Simulation summary

When Zn2SnGeO6 (R3, no. 146) (-1.5% biaxial strain in the (0001) plane) is calculated with DFT-r2SCAN (remark: doubtful: it includes the strain energy of another functional's geometry), the energy relative to the unstrained cell is -5.207 meV/atom.
We ran PET-OMat-S (machine-learned potential) on Cr2O3 (R-3c) (+1% biaxial strain in the (0001) plane) and found that its energy relative to the unstrained cell is 2.279 meV/atom and its mean in-plane stress, positive in tension is 3.529 GPa.
We ran DFT-PBEsol on LaSO (Cmce, no. 64) (+1.5% uniaxial strain along [100], other dimensions held) and found that its energy relative to the unstrained cell is 1.868 meV/atom and its uniaxial stress, positive in tension is 2.103 GPa.
When ordered Ge0.5Si2.5N4 (Pm, no. 6) (-3.6% biaxial strain in the (001) plane) is calculated with MACE-MPA-0+D3(BJ) (machine-learned potential), the energy relative to the unstrained cell is 41.29 meV/atom and the mean in-plane stress, positive in tension is -17.79 GPa.
We ran GFN1-xTB (tight binding) on CdZnGa4O8 (F-43m) (+2.4% uniaxial strain along [110]) and found that its energy relative to the unstrained cell is 1.731 meV/atom and its uniaxial stress, positive in tension is 1.897 GPa.
We ran PET-MAD-S 1.6 (machine-learned potential) on Pt6Au5Zn (P-6m2, no. 187) (+1.6% biaxial strain in the (10-10) plane, other dimensions held) and found that its energy relative to the unstrained cell is 9.039 meV/atom and its mean in-plane stress, positive in tension is 5.378 GPa.
We ran DFT-r2SCAN on Sn5GeSi10 (P2) (+2% biaxial strain in the (100) plane) and found that its energy relative to the unstrained cell is 7.529 meV/atom and its mean in-plane stress, positive in tension is 2.430 GPa.
We ran PET-OMat-S (machine-learned potential) on Heusler TiCo2Sn (+2% uniaxial strain along [110]) and found that its energy relative to the unstrained cell is 4.088 meV/atom and its uniaxial stress, positive in tension is 4.666 GPa.
We ran DFT-PBEsol on TiWO5 (Pmn2_1, no. 31) (+1% biaxial strain in the (001) plane, other dimensions held) and found that its energy relative to the unstrained cell is 2.548 meV/atom and its mean in-plane stress, positive in tension is 3.469 GPa.
We ran PET-OMAD-S+D3(BJ) (machine-learned potential) on ordered Zr0.5Ti0.5O2 (Cmmm, no. 65) (+1% biaxial strain in the (001) plane) and found that its energy relative to the unstrained cell is 2.434 meV/atom and its mean in-plane stress, positive in tension is 3.402 GPa.
We ran MACE-MPA-0 (machine-learned potential) on a sheet of HfZrS2Se2 (+2% biaxial strain in its plane) and found that its energy relative to the unstrained cell is 7.572 meV/atom and its mean in-plane stress, positive in tension is 1.447 N/m.
We ran CHGNet 0.3.0 (machine-learned potential) on bismuth antimonate (Cmmm, no. 65) (+2.4% uniaxial strain along [001], other dimensions held) and found that its energy relative to the unstrained cell is 5.675 meV/atom and its uniaxial stress, positive in tension is 5.146 GPa.
When Ba2MnFeO6 (P4/mmm, no. 123) (+2% biaxial strain in the (001) plane) is calculated with PET-OMat-S (machine-learned potential), the energy relative to the unstrained cell is 6.101 meV/atom and the mean in-plane stress, positive in tension is 3.570 GPa.
When cubic spinel cadmium indate (-1% biaxial strain in the (110) plane) is calculated with RPBE, the energy relative to the unstrained cell is 1.766 meV/atom and the mean in-plane stress, positive in tension is -1.892 GPa.
When Au2PbP2 (Cmcm, no. 63) (+1.5% biaxial strain in the (010) plane, other dimensions held) is calculated with PET-OMat-S (machine-learned potential), the energy relative to the unstrained cell is 5.083 meV/atom and the mean in-plane stress, positive in tension is 2.408 GPa.
When Sr2Cl2BrI (R3m, no. 160) (+3.6% biaxial strain in the (0001) plane) is calculated with DFT-PBE, the energy relative to the unstrained cell is 6.082 meV/atom and the mean in-plane stress, positive in tension is 0.801 GPa.
When ordered Hf0.6Zr0.4S2 (C2/m, no. 12) (+1% uniaxial strain along [010]) is calculated with PET-OMat-S+D3(BJ) (machine-learned potential), the energy relative to the unstrained cell is 0.802 meV/atom and the uniaxial stress, positive in tension is 1.204 GPa.
We ran PET-OMat-S (machine-learned potential) on CoNiZnSn (P4mm) (-1.2% biaxial strain in the (001) plane) and found that its energy relative to the unstrained cell is 1.667 meV/atom and its mean in-plane stress, positive in tension is -1.539 GPa.
When beta-copper(I) chloride (-2% uniaxial strain along [11-20]) is calculated with PBE+D4, the energy relative to the unstrained cell is 2.306 meV/atom and the uniaxial stress, positive in tension is -0.722 GPa.
We ran PET-OMat-S+D3(BJ) (machine-learned potential) on PbCd3Se4 (Cm, no. 8) (-1.2% biaxial strain in the (100) plane) and found that its energy relative to the unstrained cell is 1.682 meV/atom and its mean in-plane stress, positive in tension is -0.768 GPa.
We ran r2SCAN+D3(BJ) on BST50 (P4/mmm, no. 123) (+1% uniaxial strain along [001], other dimensions held) and found that its energy relative to the unstrained cell is 1.258 meV/atom and its uniaxial stress, positive in tension is 3.233 GPa.
We ran CHGNet 0.3.0 (machine-learned potential) on chromium nitride (I4/mmm, no. 139) (-4.5% biaxial strain in the (001) plane) and found that its energy relative to the unstrained cell is 25.60 meV/atom and its mean in-plane stress, positive in tension is -11.34 GPa.
When a freestanding sheet of Hf2Ti2S4TeSe3 (-0.75% uniaxial strain along a shortest lattice vector) is calculated with PET-OMAD-S (machine-learned potential), the energy relative to the unstrained cell is 0.395 meV/atom and the uniaxial stress, positive in tension is -0.462 N/m.
When aluminum antimonide (Pmmn, no. 59) (-0.8% biaxial strain in the (100) plane) is calculated with SevenNet-0 (machine-learned potential), the energy relative to the unstrained cell is 0.956 meV/atom and the mean in-plane stress, positive in tension is -0.638 GPa.
We ran SevenNet-l3i5 (machine-learned potential) on a freestanding sheet of germanium disulfide (+1.6% biaxial strain in its plane) and found that its energy relative to the unstrained cell is 3.624 meV/atom and its mean in-plane stress, positive in tension is 0.861 N/m.
When Ti5NbC3N3 (Cm, no. 8) (-0.8% uniaxial strain along [100]) is calculated with GFN1-xTB (tight binding), the energy relative to the unstrained cell is 0.570 meV/atom and the uniaxial stress, positive in tension is -2.643 GPa.
When Bi2VAsO8 (I-4, no. 82) (+0.8% biaxial strain in the (110) plane) is calculated with PET-OMat-S (machine-learned potential), the energy relative to the unstrained cell is 1.028 meV/atom and the mean in-plane stress, positive in tension is 1.521 GPa.
When Sn4S2SeTe (Pm, no. 6) (+1% biaxial strain in the (100) plane) is calculated with rev-vdW-DF2, the energy relative to the unstrained cell is 0.732 meV/atom and the mean in-plane stress, positive in tension is 0.447 GPa.
We ran SevenNet-0 (machine-learned potential) on Cd3Hg3S4Se2 (Cm, no. 8) (+1.6% uniaxial strain along [100]) and found that its energy relative to the unstrained cell is 0.859 meV/atom and its uniaxial stress, positive in tension is 0.626 GPa.
When ordered Ge0.25Si0.75 (P-6m2, no. 187) (+1.5% biaxial strain in the (11-20) plane) is calculated with DFT-PBEsol, the energy relative to the unstrained cell is 5.728 meV/atom and the mean in-plane stress, positive in tension is 2.915 GPa.
When Ga3AlP3As (Cm) (-1.5% biaxial strain in the (001) plane) is calculated with PET-OMat-S (machine-learned potential), the energy relative to the unstrained cell is 4.359 meV/atom and the mean in-plane stress, positive in tension is -2.190 GPa.
When RuNi (R-3m) (+0.8% biaxial strain in the (0001) plane) is calculated with PET-OMat-S (machine-learned potential), the energy relative to the unstrained cell is 2.491 meV/atom and the mean in-plane stress, positive in tension is 3.938 GPa.